Compound & System & Theory & Remark & Infrared intensity I$_{⊥}$ (per cell, field perpendicular to the surface plane) [km/mol] \\
\hline
hydroxylated α-cristobalite SiO$_{2}$(101) (single silanols, 4.9 OH/nm²) & band of the O-H stretch of hydrogen-bonded OH bonded to Si (the 3rd highest in wavenumber of 3 such; one mode per cell) at the reacting site after the step O-SiMe3* + Sn(NMe2)4 → O-Sn(NMe2)3* + SiMe3(NMe2) (earlier: SiMe3(NMe2) binds at O-H and loses NMe2 as HNMe2), simulation cell of 1.6 nm² & PBEsol & not checked against measurements; the product may have lower forms & 840 \\
clean Si(001)-2×1 & band of the Si-H stretch of SiH bonded to three Si (one mode per cell) at the reacting site after the step NH3(g) → NH2* + H* (at the two atoms of one dimer (bare Si and bare Si)), 2.4 nm² cell & r2SCAN+rVV10 & not checked against measurements; the product may have lower forms & 17 \\
a-HfO$_{2}$ (6.7 OH/nm²) & band of the O-H stretch of hydrogen-bonded OH bonded to two Hf (the higher in wavenumber of 2 such; one mode per cell) at the reacting site after the step O-H* + O-HfCl3* → (O)2HfCl2* + HCl (earlier: HfCl4 binds at O-H and loses Cl as HCl), simulation cell of 1.2 nm² & r2SCAN+rVV10 & not checked against measurements; one small patch, and a learned potential made the glass; the product may have lower forms & 0.1 \\
a-InGaZnO$_{4}$ (6.9 OH/nm²) & band of the skeletal bend at O bonded to Al, C and Ga (mixed with the Al-O stretch of O bonded to Al, C and Ga; one mode per cell) at the reacting site before the step O-AlMe(OiPr)* + H2O → O-Al(OH)(OiPr)* + CH4 (earlier: AlMe2(OiPr) monomer binds at O-H and loses Me as CH4), simulation cell of 1.2 nm² & PBEsol & not checked against measurements; one small patch, and a learned potential made the glass & 0.0 \\
Mo(110) (clean) & band of the W-F stretch of F bonded to Mo and W (2 modes per cell) at the reacting site after the step WF6 → WF5* + F*, simulation cell of 1.1 nm² & PBEsol & not checked against measurements; the product may have lower forms & 3.7 \\
Ru(0001), with a quarter layer of O in hcp hollows (2×2) & band of the bend of CH bonded to two C and Ru (mixed with the C-C stretch of CH bonded to two C and Ru; the highest in wavenumber of 7 such; 2 modes per cell) at the reacting site after the step RuCp2 → Ru(C5H5)* + C5H5*, 1.0 nm² cell & r2SCAN+rVV10 & not checked against measurements; the product may have lower forms & 0.1 \\
β-Si3N4(0001) with 6.0 NH2 and 6.0 NH per nm² & band of the N-H stretch of weakly hydrogen-bonded NH bonded to two Si (mixed with the antisymmetric N-H stretch of weakly hydrogen-bonded NH2 bonded to Hf and Si; one mode per cell) at the reacting site after the step N-H* + Hf(NMe2)4 → N-Hf(NMe2)3* + HNMe2, 1.5 nm² cell & PBEsol & not checked against measurements; the product may have lower forms & 5.0 \\
anatase TiO$_{2}$(001) bearing 4.7 terminal OH per nm² & band of the bend of OH bonded to Ti (mixed with the Ti-O stretch of OH bonded to Ti; the 4th highest in wavenumber of 4 such; one mode per cell), simulation cell of 1.3 nm² & PBEsol & not checked against measurements; the real surface's full reconstruction is left out; less sure, as it couples to atoms that were held & 14 \\